Computed values

AlGa₄InNi₆ (I4/mmm, No. 139) by PET-OMat-S (machine-learned potential) -> volume 12.9 Å³/atom
ordered Mg₀.₅Hg₀.₅O (R3̄m, No. 166), +2% axial strain along [11̄00] at fixed cross-section by PBEsol+D3(BJ) -> energy relative to the unstrained cell 2.283 meV/atom, uniaxial stress, positive in tension 2.790 GPa
CdSiP2 (I-42d), +3.6% uniaxial strain along [110] by LDA -> volume 20.8 Å³/atom
Au₂InY₃ (P4/mmm, No. 123), biaxially strained by -1% in the (100) plane by PET-OMat-S (machine-learned potential) -> volume 24.3 Å³/atom
Al₂Ge₂La (I4/mmm, No. 139) by r²SCAN -> density of states within about 0.2 eV of the Fermi level 0.368 states/eV per atom, Drude plasma energy (mean over directions) 4.935 eV, Drude plasma energy (in the basal plane) 4.098 eV, Drude plasma energy (along c) 6.284 eV, resistivity times mean free path, ρλ (mean over directions) 15.03 10⁻¹⁶ Ω m², resistivity times mean free path, ρλ (in the basal plane) 20.52 10⁻¹⁶ Ω m²
AlBLi₂Se₄ (I4̄, No. 82) by r²SCAN -> density 3.710 g/cm³, mean distance to the nearest neighbour 2.240 Å, lattice constant a 5.781 Å, lattice constant c 9.846 Å, mean distance from the Li site to its 4 nearest neighbours 2.562 Å
InNi₆Ti (P4/mmm, No. 123) by GGA-PBEsol -> computed band gap 0.00 eV
CaMg₂Se₃ (Immm, No. 71) by r²SCAN -> lowest optical phonon at the zone centre (negative if imaginary) 86.29 cm⁻¹, mean electronic relative permittivity 5.594, long-wavelength refractive index (mean over directions) 2.365
SSnTe (P6̄m2, No. 187) by r²SCAN+rVV10 (remark: without LO-TO splitting) -> highest zone-center phonon frequency 265 cm-1
L12 Ni3Ge (Pm-3m) by GGA-PBEsol (remark: without LO-TO splitting) -> highest zone-center phonon frequency 297 cm-1
AuHfInZn (F4̄3m, No. 216) by LDA -> density of states within about 0.2 eV of the Fermi level 0.296 states/eV per atom
Ag₄Br₂ClH (P2/m, No. 10) by LDA -> computed band gap 0.00 eV
ordered In₀.₅Ga₀.₅As (P3m1, No. 156) by PBEsol0 -> computed smallest direct gap 1.073 eV; vs measured: In0.5Ga0.5As (alloy, F-43m): band gap 0.72 eV (polycrystal, 300 K, direct, n = 5e16 to 2.5e18 cm-3, photoconductivity)
Co₃NiRh₂ (C2/m, No. 12), +2% axial strain along [001] at fixed cross-section by HSE -> computed band gap 0.00 eV
STe₂Zn₃ (Imm2, No. 44) by BEEF-vdW -> elastic Debye temperature 241.7 K
zinc-blende strontium oxide (F4̄3m, No. 216) by HSE06+BSE -> binding energy of the lowest direct exciton 0.678 eV, energy of the lowest bright exciton 4.037 eV, refractive index at 589 nm with excitons 1.972; vs measured: SrO (rock-salt, Fm-3m): refractive index 1.87 (at 589 nm)
Al₂MnTe₄ (I4̄2m, No. 121), +3.38% [001]/[110] shear strain by mTASK -> net magnetic moment 0.00 μB/atom
GaGeNi (P4/nmm, No. 129) by PET-OMat-S (machine-learned potential) -> volume 14.9 Å³/atom
CHfNTi (P4mm, No. 99) by MACE-MPA-0 (machine-learned potential) -> bulk modulus 268 GPa
AlAsIn₃Sb₃ (Cm, No. 8) by PET-OMat-S (machine-learned potential) -> elastic Debye temperature 214.9 K
Cl₅Cs₂ISn (I4mm, No. 107) by HSE -> elastic constant C13 5.85 GPa, elastic constant C33 11.70 GPa, elastic constant C44 5.29 GPa, Poisson's ratio (Hill average) 0.268, longitudinal speed of sound in a polycrystal 2.042 km/s, transverse speed of sound in a polycrystal 1.150 km/s
KMnSe₂ (I4̄m2, No. 119) by TM -> net magnetic moment 1.00 μB/atom
RbNaCdSe2 (I-4m2) by r²SCAN -> mean lattice thermal conductivity at 300 K 0.801 W/(m K), lattice thermal conductivity across the c axis at 300 K 1.000 W/(m K), lattice thermal conductivity along the c axis at 300 K 0.403 W/(m K), mean lattice thermal conductivity at 300 K with a single isotope of each element 0.805 W/(m K)
SbScSeTe₂ (C2/m, No. 12) by HSE06+D3(BJ) -> computed smallest direct gap 1.156 eV, hole mass (harmonic mean over directions) 0.263 m_e